First-principles data

When yttrium and niobium co-doped ZrO₂, monoclinic P21/c polymorph, 6.25% and 6.25% of cation sites respectively (lattice-matched to the polar phase's (001) plane under +2% biaxial strain, own minimum-energy orientation, cation disorder from a single Zr₂₈Y₂Nb₂O₆₄ SQS) is calculated with r²SCAN+rVV10, the mean Born effective charge of Y is 4.00 e, the mean Born effective charge of Zr is 5.32 e, the mean Born effective charge of Nb is 6.29 e and the mean Born effective charge of O is -2.65 e.

We ran r²SCAN+rVV10 on polar orthorhombic (Pca21) ZrO2 with Y on 3.12% of the cation sites and Nb on 3.12% of the cation sites (stress-free, one quasi-random Zr30YNbO64 cell) and found that its mean Born effective charge of Y is 4.05 e, its mean Born effective charge of Zr is 5.38 e, its mean Born effective charge of Nb is 6.26 e and its mean Born effective charge of O is -2.68 e.